DFT results

gaseous Al(MeCp)Me⁺ (singlet, cation of: methyl(methylcyclopentadienyl)aluminium) was studied in ωB97X-D3(BJ), where its shortest Al-C distance (center to ligand) equals 1.910 Å, its longest Al-C distance (center to ligand) equals 2.143 Å and its C-Al-MeCp angle equals 179 degrees. gaseous [Al(nPr)3]2 was studied in PBE0-D3(BJ), where its shortest Al-C distance (centre to ligand) equals 1.977 Å, its longest Al-C distance (centre to ligand) equals 2.174 Å, its intrinsic atomic orbital charge on the central Al equals 0.99 e, its Bader charge on the central Al equals 2.33 e and its distance between the two central atoms equals 2.548 Å. gaseous Al(CH2CHCH2)(C2H5)2 was studied in PBE0-D3(BJ), where its shortest Al-C distance (centre to ligand) equals 1.973 Å, its longest Al-C distance (centre to ligand) equals 2.323 Å, its intrinsic atomic orbital charge on the central Al equals 1.05 e and its Bader charge on the central Al equals 2.28 e. gaseous Al(CH3)2Cp was studied in PBE0-D3(BJ), where its shortest Al-C distance (centre to ligand) equals 1.972 Å, its longest Al-C distance (centre to ligand) equals 2.341 Å, its intrinsic atomic orbital charge on the central Al equals 1.17 e and its Bader charge on the central Al equals 2.33 e. gaseous AlMe(CF3)⁻ (singlet, anion of: methyl(trifluoromethyl)aluminium) was studied in ωB97X-D3(BJ), where its shortest Al-C distance (center to ligand) equals 2.035 Å, its longest Al-C distance (center to ligand) equals 2.149 Å and its C-Al-C angle equals 92 degrees.